Compound, Symmetry, Case, Theory, Remark, Result
lead at the Σ5 (310)[001] symmetric tilt grain boundary in fcc copper, -, A = 0.81 nm² per solute, r²SCAN, not checked against measurements, free-surface segregation energy from a substitutional site in bulk Cu (negative if bound) (solute at its most stable site on either fracture surface) -2.67 eV
Al(dmap) adsorbed on Ni(111), -, dmap: 1-dimethylamino-2-propoxide, r2SCAN+rVV10//rev-vdW-DF2, the same calculation in rev-vdW-DF2 missed its lab check, "formation energy (against Al(s), CH4(g), H2O(g), NH3(g) and H2(g)) 1.86 eV"
Mo(CH2CHCH2)Cp(CO) adsorbed on Mo(110), -, -, RPBE//rev-vdW-DF2, "the same calculation in rev-vdW-DF2 missed its lab check; some starts fell apart, so it may be short-lived", "formation energy (against Mo(s), CH4(g), H2O(g) and H2(g)) 9.85 eV"
a-SiC:H with 42 at.% H (modeled as Si₄₀C₄₄H₆₀), -, "reaction Si-CH3 + HF → Si-F + CH4 of one molecule with one Si-CH3 bond, at one 1.85 Å bond picked for a low transition state, with the attacked Si bonded to 4 C, and the leaving C to 3 H and 1 Si at angles of 105°, 111° and 116° to the bond, at the transition state", r2SCAN+rVV10, the glass is a bond-switching model, Bader charge of the attacked Si 2.77 e; Bader charge of the leaving C -0.60 e; Bader charge of the molecule's F -0.79 e; Bader charge of the transferred H 0.40 e
a free-standing (111) film of 5 cation layers cut from monoclinic (P21/c) HfO2, -, with 4 × (O replaced by NH) on each face per 49 Å² cell, r2SCAN+rVV10, not checked against measurements, mean bond length of O bound to 2 cations (at the surface) 1.99 Å; mean Bader charge of O bound to 2 cations (at the surface) -1.28 e; mean bond length of O bound to 3 cations (at the surface) 2.12 Å; mean Bader charge of O bound to 3 cations (at the surface) -1.32 e; mean bond length of O bound to 4 cations (at the surface) 2.21 Å; mean Bader charge of O bound to 4 cations (at the surface) -1.34 e
(0001) facet of wurtzite-type ZnO bearing 5.6 bridging hydroxyl (OH) groups per square nanometer, -, "full inhibitor layer of aniline (bound by aniline + OH* → C6H6N* + H2O), surface cell area 1.44 nm², 4.9 molecules nm⁻²", r2SCAN+rVV10, the full layer is unfavourable at 200 °C and 100 Pa, mean length of the N-Zn bonds to the surface 2.07 Å; mean Bader charge of a molecule's largest adsorbed fragment -0.59 e; change in the cell's dipole moment from the uninhibited surface (positive if its positive end points outward) -1.17 e Å
(2×2)-O_hcp/Ru(0001) at θ_O = 0.25, -, "Hf atom (bonded to 4 Cl, and to O of the surface) of intact adsorbed HfCl4, coverage 0.99 × 10¹⁴ cm⁻²", r2SCAN+rVV10, -, shortest bond length Hf-Cl 2.33 Å; longest bond length Hf-Cl 2.52 Å; bond length Hf-O (to the surface) 2.01 Å; height above the adsorbate-free surface's top heavy atom 1.5 Å
H–Si(100)(2×1) with one Si–H bond per dimer atom, -, "C atom (in C2H6Ga; bonded to 3 H and Ga; one of 2 alike) of reacted GaMe3 (split into C2H6Ga (on Si) and CH3 (on Si)), coverage 0.85 × 10¹⁴ cm⁻²", r2SCAN+rVV10, other products may be lower, bond length C-H 1.09 Å; bond length C-Ga 1.97 Å; height above the adsorbate-free surface's top heavy atom 3.5 Å
F interstitial in amorphous In-Ga-Zn-O (In:Ga:Zn = 3:1:2), -, "site of a twofold-coordinated fluoride anion at charge -1, F–Ga and F–In distances of 1.83 and 2.24 Å respectively, Fermi energy at the conduction band edge, with respect to ½F₂", HISS, a learned potential made the glass; not checked against measurements; one site in one model, formation energy (charge -1) -3.47 eV
"Pd–Tl pair (neutral atoms, isolated)", -, "unrestricted formalism, lowest electronic state obtained", scalar-relativistic r2SCAN, -, expectation value of S² (0.4 Å apart) 0.76; expectation value of S² (0.45 Å apart) 0.76; expectation value of S² (0.5 Å apart) 1.76; expectation value of S² (0.6 Å apart) 0.75; expectation value of S² (0.7 Å apart) 0.76; expectation value of S² (0.8 Å apart) 0.76
Mo substituting for Rh at the Σ3 (112)[1-10] symmetric tilt grain boundary in CsCl-type RhAl, -, one solute atom per 0.87 nm², RPBE, not checked against measurements, segregation energy from a substitutional site in bulk RhAl (negative if bound) (most stable site) -0.22 eV
monoclinic As₂Se₃, "P2₁/c, #14", "Mg atom occupying an As lattice site, 4e Wyckoff site, 3 Se neighbours, mean distance 2.42 Å", DD-RSH-CAM, -, "distance from the Mg atom to its nearest neighbour, Se (charge +3) 2.60 Å; displacement of the Mg atom from the lattice site (charge +3) 2.32 Å; distance from the Mg atom to its nearest neighbour, Se (charge +1) 2.56 Å; displacement of the Mg atom from the lattice site (charge +1) 1.44 Å; distance from the Mg atom to its nearest neighbour, Se (charge -1) 2.53 Å; displacement of the Mg atom from the lattice site (charge -1) 0.31 Å"